First-principles data

At the RPBE on rescaled r2SCAN geometries level, migration of the C interstitial in HfB2 (space group P6/mmm, no. 191) (remark: not checked against measurements) shows a migration barrier for 3D diffusion without ZPE correction of 2.12 eV and an energy barrier to diffusion in 3D with zero-point vibrational energy from r2SCAN of 2.07 eV. According to DFT (r2SCAN), I migration by the interstitial mechanism in RhAl (space group Pm-3m) (remark: not checked against measurements; the small cell strains the interstitial, raising its energy; the small cell strains the saddle, raising its energy) has a migration barrier for 3D diffusion without ZPE correction of 0.73 eV and a migration energy for three-dimensional diffusion including zero-point energy of 0.72 eV. According to r2SCAN+rVV10 on rescaled r2SCAN geometries, migration of the C interstitial in ZrSi2 (space group Cmcm, no. 63) (remark: not checked against measurements; the barrier for three-dimensional diffusion is at rougher settings; one hop wasn't confirmed by a DFT saddle, so a barrier may be higher) has a migration barrier for 3D diffusion without ZPE correction of 1.60 eV and an energy barrier to diffusion in 3D with zero-point vibrational energy from r2SCAN of 1.54 eV. At the PBEsol on rescaled r2SCAN geometries level, migration of the Cl interstitial in HfC (space group Fm-3m, no. 225) (in its equilibrium configuration Cl kicks out a host C atom and occupies its site) (remark: not checked against measurements; a lower path may have been missed) shows a migration barrier for 3D diffusion without ZPE correction of 5.17 eV and an energy barrier to diffusion in 3D with zero-point vibrational energy from r2SCAN of 5.16 eV. At the PBEsol on rescaled r2SCAN geometries level, migration of the Cl interstitial in Nb4N3 (space group I4/mmm, no. 139) (path involves N kick-out, forming Cl_N) (remark: not checked against measurements; the small cell strains the saddle, raising its energy; a lower path may have been missed) shows a migration barrier for 3D diffusion without ZPE correction of 3.90 eV and an energy barrier to diffusion in 3D with zero-point vibrational energy from r2SCAN of 3.90 eV.